First-principles data

We ran ωB97X-D3(BJ) on the product complex of the gas-phase protolysis Ni(CH2CHCH2)Cp + H2O2 → Ni(OOH)Cp + CH3CHCH2 (singlet) and found that its Ni-C distance (bond that the reaction breaks) is 2.02 Å, its Ni-C Mayer bond order (bond that the reaction breaks) is 1.19, its H-O distance (bond that the reaction breaks) is 2.50 Å, its H-O Mayer bond order (bond that the reaction breaks) is 0.00, its Ni-O distance (bond that the reaction forms) is 1.82 Å and its Ni-O Mayer bond order (bond that the reaction forms) is 0.84.

When the reaction Si-H + CH3OH → Si-OCH3 + H2 of one molecule with one Si-H bond in amorphous hydrogenated silicon carbide (a-SiC:H) containing 42 at.% hydrogen (Si40C44H60 model) (lowest found in a search over such bonds) is calculated with r2SCAN+rVV10 (remark: this method missed its lab check on reaction energies; the glass is a bond-switching model), the reaction energy (from the free gas and the empty glass, with the by-product removed to the gas, negative if favourable) is -1.08 eV.

When an O atom (bonded to 2 In and 2 Zn; to 1 In and 3 Zn without the defect; 2.90 Å from the defect) at interstitial H (charge -1; as H on metal; nearest metals Zn at 1.5 Å, Zn at 1.8 Å, Zn at 1.9 Å, Zn at 2.9 Å and Zn at 3.4 Å) in amorphous In-Ga-Zn-O (In:Ga:Zn = 2:1:3) is calculated with DFT (r2SCAN) (remark: such values missed their lab check; a learned potential made the glass; usually not the lowest form at this charge; includes a lasting rearrangement of the glass), the quadrupole coupling C_Q of ¹⁷O is 2.20 MHz and the field-gradient asymmetry η is 0.70.

We ran PBEsol on r2SCAN geometries on a Sn interstitial defect in Ta5N6 in P63/mcm (remark: not checked against measurements; it pushes an atom of Ta off its site) and found that its solution energy (against bulk Sn) is 5.78 eV.

When the reactant complex of the gas-phase reaction HfCpCl3 + Si(OH)3(Si(OH)3) → Hf(Si(OH)3)Cl3 + Si(OH)3(cyclo[CHCHCHCHCH]) (singlet; second reactant: a molecular model of an oxygen vacancy, which is an Si-Si bond; surface modeled: silica) is calculated with ωB97X-D3(BJ), the Si-C distance (bond that the reaction forms) is 4.43 Å and the Si-C Mayer bond order (bond that the reaction forms) is 0.00.

When CH3CH2I on acac-precovered Ru(0001) (2.5 acac/nm²) (1.59 nm² cell, acac: acetylacetonate) is calculated with optB88-vdW//rev-vdW-DF2 (remark: the same calculation in rev-vdW-DF2 missed its lab check on clean surfaces), the adsorption energy (negative if bound) is -1.52 eV.

When gaseous SbEt3 (name: triethylantimony) is calculated with binary-encounter-Bethe (BEB) theory on G0W0 levels//ωB97X-D3(BJ) (remark: not checked against measurements), the electron-impact ionization rate coefficient (Maxwellian electrons, kT = 2 eV) is 9.5e-16 m³/s, the electron-impact ionization rate coefficient (Maxwellian electrons, kT = 3 eV) is 6.5e-15 m³/s, the electron-impact ionization rate coefficient (Maxwellian electrons, kT = 5 eV) is 3.8e-14 m³/s and the electron-impact ionization rate coefficient (Maxwellian electrons, kT = 10 eV) is 1.8e-13 m³/s.

When a Zn atom (bonded to 4 O; to 5 O without the defect; 2.72 Å from the defect) at an O vacancy (charge 0; the missing O was bonded to 2 Ga and 1 Zn; nearest metals Ga at 1.5 Å, Ga at 1.6 Å, Zn at 2.7 Å, Ga at 3.0 Å and Ga at 3.5 Å) in amorphous In-Ga-Zn-O (In:Ga:Zn = 1:4:1) is calculated with LAK on r2SCAN geometries (remark: such values missed their lab check; a learned potential made the glass), the quadrupole coupling C_Q of ⁶⁷Zn is 27.1 MHz.